Computed values

According to ωB97X-D3(BJ), the gas-phase reaction MoCp2 + SiH(OSiH3)3 → MoH(Si(OSiH3)3)Cp2 (second reactant: a molecular model of a hydride; surface modeled: silica) has a Hirshfeld charge at the Mo center of the product of 0.32 e.

At the CCSD(T)//ωB97X-D3(BJ) level, the gas-phase dissociation SbCl2(OtBu) → SbCl2 + OtBu (remark: not checked against measurements) shows a BDE(0 K) of 3.26 eV.

At the RPBE//r2SCAN+rVV10 level, the ligand transfer F* + SiHCl(CH3)2 → Cl* + SiHF(CH3)2, which hands Cl to the added Zn atom (originally bonded to 5 F) on ZnF2(110) with one added ZnF2 unit (1.65 nm² surface cell) (remark: not checked against measurements; the product has a lower form) shows a net reaction energy including product desorption, relative to the separated reactants of -0.92 eV and a desorption energy of the product molecule of -0.19 eV.

According to r2SCAN molecular dynamics, the recoil ejection of Zn(SH) from the surface of zinc-blende ZnS(110), with one H2S for each top Zn, a third of them split into SH and H (kick along the outward normal to the group Zn(SH) as a whole, which has 3 Zn-S bonds to the surface and whose Zn lies 2.71 Å below the highest atom, 1.22 nm² cell at 0 K, one trajectory after a recoil of 10.83 eV) has a local moment μ(Zn(SH)) (within atomic spheres, t = 12.85 fs) of 0.00 μ_B, a local moment μ(Zn(SH)) (within atomic spheres, t = 22.99 fs) of 0.00 μ_B, a local moment μ(Zn(SH)) (within atomic spheres, t = 35.73 fs) of 0.00 μ_B, a local moment μ(Zn(SH)) (within atomic spheres, t = 48.92 fs) of 0.00 μ_B, a local moment μ(Zn(SH)) (within atomic spheres, t = 62.12 fs) of 0.00 μ_B and a local moment μ(Zn(SH)) (within atomic spheres, t = 77.52 fs) of 0.00 μ_B.

At the RPBE//rev-vdW-DF2 level, bond cleavage in CH3CH2OH* yielding CH2CH2OH* and H* on the (111) facet of Ir after preadsorption of 1.9 C5H4Et per nm² (surface cell area 1.61 nm²) (remark: any barrier to entering the layer is left out) shows a saddle-point energy with respect to the gaseous reactant of 1.30 eV.

According to PBEsol on HSE06 geometries, manganese substituting for gallium complexed with phosphorus substituting for nitrogen in wurtzite gallium nitride (#186) (charge +1, spin 3/2, about Cs symmetry, nucleus: Ga with 4 N at 1.93 to 1.95 Å, 3.29 Å from the atom with the most spin, mean of 2 alike) has an e²qQ/h for ⁶⁹Ga of 6.78 MHz and a Voronoi spin population of the atom of 0.014 electrons.

According to HSE, beryllium substituting for aluminum complexed with sulfur substituting for nitrogen in wurtzite aluminum nitride (charge +1, spin 1/2, about Cs symmetry, nucleus: N with 4 Al at 1.89 to 1.90 Å, 2.89 Å from the atom with the most spin, mean of 2 alike) has a p-orbital spin population in the atom's PAW sphere of 0.033 electrons.

According to r2SCAN ΔSCF on r2SCAN+rVV10 geometries, a C atom (bonded to 2 H and 2 C; one of 2 alike) of intact adsorbed tricarbonyl(1,3-cyclohexadiene)ruthenium on Mo(110) slab with a p(2×1) array of O adatoms in threefold-coordinated hollows (½ monolayer) (at a coverage of 0.89/nm²) (remark: its lab check passed, but had no case like this; a bond of the surface opens; the hole is probably overscreened in this small cell; a charge-transfer final state, so the main line may lie higher) has an E_B(C 1s) (E_F = 0, calibrated to one experimental line) of 285.12 eV.